NiRhF<sub>6</sub> [P312] | DFT-PBEsol | volume 11.1 Å³/atom
MgGeO3 [R32] | DFT (r2SCAN) | shear modulus (Hill average) 112.2 GPa | Young's modulus (Hill average) 282.9 GPa | elastic constant C11 346.1 GPa | elastic constant C12 135.3 GPa | elastic constant C13 105.2 GPa
TaNbSe<sub>5</sub> [P4/nmm] | r2SCAN0 | calculated band gap 0.50 eV
InGa<sub>3</sub>Sb<sub>2</sub>As<sub>2</sub> [P3m1] | SG4 | volume 26.9 Å³/atom